Simulation summary

Ir1 Sc1 Se3 in Pna2_1, No. 33, (111) facet
functional: r2SCAN+rVV10
remark: may be polar
surface formation energy: 0.8 J m-2

MnAuSn in F-43m, (310) surface
functional: DFT (r2SCAN)
surface formation energy: 1.1 J m-2

HgZn2AsI3 in Pmm2, (010) surface
functional: r2SCAN+rVV10
surface formation energy: 0.3 J m-2

Cd3Te2S in P31m, (21-30) surface
functional: DFT (r2SCAN)
surface formation energy: 0.3 J m-2

Cu2 Si1 Te3 in Cc, No. 9, (110) facet
functional: DFT (r2SCAN)
surface formation energy: 0.3 J m-2

F6 K5 Mn1 Nb1 O5 Zr1 in P-42_1m, No. 113, (210) facet
functional: r2SCAN+U+rVV10
surface formation energy: 0.8 J m-2

F6 N1 Nb1 O2 in Cmmm, No. 65, (101) facet
functional: r2SCAN+rVV10
surface formation energy: 0.2 J m-2

Pt1 S1 Si1 in Pca2_1, No. 29, (010) facet
functional: DFT (r2SCAN)
surface formation energy: 0.7 J m-2

Co7 Pt6 in R-3m, No. 166, (11-20) facet
functional: DFT (r2SCAN)
surface formation energy: 2.0 J m-2

Be2 C3 Si2 in I-4m2, No. 119, (102) facet
functional: DFT (r2SCAN)
remark: may be polar
surface formation energy: 2.5 J m-2

Cd1 Pb1 Te2 in I-42d, No. 122, (103) facet
functional: DFT (r2SCAN)
surface formation energy: 0.2 J m-2

Mn1 Rh1 Sn1 in P6_3/mmc, No. 194, (10-11) facet
functional: DFT (r2SCAN)
surface formation energy: 1.4 J m-2

NiPdSi in P-62m, (20-21) surface, no spin
functional: DFT (r2SCAN)
surface formation energy: 1.8 J m-2

B2 Mn1 Ni1 O6 in R-3, No. 148, (10-14) facet
functional: r2SCAN+U
surface formation energy: 1.1 J m-2

ErFeC in P42/mmc, (001) surface
functional: DFT (r2SCAN)
surface formation energy: 2.1 J m-2

Pt3B2 in R-3c, (11-23) surface
functional: DFT (r2SCAN)
surface formation energy: 1.4 J m-2